DFT (r2SCAN) run on normal Si-Si bond with an extra S atom near the interface of SiO2 on the (001) face of Si0.5Ge0.5 strained to Si, 1.6 Å deep in Si0.5Ge0.5, measured from interface 1 (remark: one site in one model; not checked against measurements) finished: energy required to remove the S atom to a free neutral atom at fixed defect charge 0 = 3.71 eV, S BE w.r.t. isolated atom (Fermi level at Si0.5Ge0.5 VB maximum, positive = bound) = 3.71 eV, binding energy with respect to free atomic sulfur for a mid-gap Fermi level in Si0.5Ge0.5 (positive means favourable) = 3.71 eV, S binding energy relative to the gas-phase atom (positive when bound, electron chemical potential at the Si0.5Ge0.5 CBM) = 3.71 eV
hybrid DFT (HSE06) run on oxygen-vacancy–sulfur complex near the interface of an amorphous HfO2 film on amorphous InGaZn4O7, 0.2 Å into the a-HfO2 from interface 1 (remark: one site in one model; the defect moves or rebonds away from this site; a lower structure may be missing; the passivant doesn't stay bonded at the defect; includes a wider rearrangement of the stack; an unsure charge correction; its depth differs with its charge; not checked against measurements) finished: energy gain on capture of a free S atom (positive if bound), Fermi level at the a-InGaZn4O7 valence band maximum = 10.15 eV, sulfur binding energy (positive when bound, relative to the free atom) for a midgap Fermi level in amorphous InGaZn4O7 = 5.21 eV
hybrid DFT (HSE06) run on sulfur–oxygen-vacancy complex in the vicinity of the Si(001)–HfO2 interface, 0.3 Å from the upper (001) face of Si, interface 1, into amorphous HfO2 (remark: one site in one model; a lower structure may be missing; includes a wider rearrangement of the stack; not checked against measurements) finished: energy required to remove the S atom to a free neutral atom at fixed defect charge +2 = 6.18 eV
hybrid DFT (HSE06) run on an O vacancy with added S near the interface of amorphous SiO2 on amorphous InGaZnO4, 1.6 Å into the amorphous SiO2 from interface 1 (remark: one site in one model; not checked against measurements) finished: energy required to remove the S atom to a free neutral atom at fixed defect charge +2 = 0.54 eV, energy required to remove the S atom to a free neutral atom at fixed defect charge 0 = 4.95 eV, energy gain on capture of a free S atom (positive if bound), Fermi level at the a-InGaZnO4 valence band maximum = 0.54 eV, sulfur binding energy (positive when bound, relative to the free atom) for a midgap Fermi level in amorphous InGaZnO4 = 1.23 eV, detachment energy of sulfur as a free atom when the Fermi level lies at the conduction band edge of amorphous InGaZnO4 = 3.86 eV